First-principles data

| Crystal | Case | Functional | Remark | Et − Ev (+3/+1), a-ZrO₂ [eV] |
|---|---|---|---|---|
| an O vacancy with added H near the interface of amorphous ZrO2 on amorphous Al2O3 | 1.9 Å into the amorphous Al2O3 from interface 1 | HISS | one site in one model; the passivant doesn't stay bonded at the defect; includes a wider rearrangement of the stack; the same calculation in HSE06 missed its lab check | 4.22 |